Calculated properties

Q: What does RPBE give for a (001) slab of tetragonal Mg7Au2In (I4/mmm)?
A: The adsorption energy of atomic hydrogen at the GGA-RPBE level is -0.10 eV.

Q: What does DFT (r2SCAN) give for tetragonal GaSiO3 (I4_1/a) (remark: without LO-TO splitting)?
A: The highest phonon wavenumber at q = 0 (without LO–TO splitting) is 1169 cm⁻¹.